ordered SnSe1.25S0.75 in Cm, monoclinic
functional: HSE06@PBE
calculated smallest direct gap: 1.492 eV

zirconium platinum silicide (ZrPtSi) in Pnma, orthorhombic, (0 1 0)-oriented surface, slab thickness = 3.9 Å
functional: SCAN
remark: doubtful: it includes the strain energy of another functional's geometry
surface energy: 2.3 J/m²